First-principles data

Q: What does transition-state theory on r²SCAN+rVV10 give for the reaction Si3H8(g) → SiH(SiH3)2* + H* (dissociative adsorption) at two neighbouring rebonded atoms at a step's foot (bare Si and bare Si) on clean silicon (001) 2×1 surface with SB steps of the rebonded type (4.73 nm² surface cell) (remark: this method missed its lab check on barriers; other bonds change too; the steps were kept buckled, though a level form with spins is lower in some methods)?
A: The log10 of the rate constant of crossing the barrier in s⁻¹ (from the adsorbed state, 1000 °C) is 12.2.

Q: What does transition-state theory on ωB97M-V//r²SCAN+rVV10 give for the reaction O-H* + InMe3 → O-InMe2* + CH4 (first ligand exchange) on α-cristobalite SiO2(101) with 4.9 Q3 silanols (single Si-OH) per nm² (1.63 nm² surface cell) (remark: r2SCAN+rVV10 missed its lab check on barriers)?
A: The log10 of the rate constant of crossing the barrier in s⁻¹ (from the adsorbed state, 300 °C) is 6.5 and the log10 of the rate constant of crossing the barrier in s⁻¹ (from the adsorbed state, 400 °C) is 7.3.

Q: What does transition-state theory on r²SCAN+rVV10 give for the reaction Ge2H6(g) → Ge2H5* + H* (dissociative adsorption; Ge2H5 goes to the Ge atom and H to the Si atom) at the two atoms of one dimer (bare Si and bare Ge) on H/Si(001)-(2×1), H-covered everywhere but the reaction site (2.36 nm² surface cell) (remark: this method missed its lab check on barriers)?
A: The log10 of the rate constant of crossing the barrier in s⁻¹ (from the adsorbed state, 800 °C) is 11.1 and the log10 of the rate constant of crossing the barrier in s⁻¹ (from the adsorbed state, 1000 °C) is 11.3.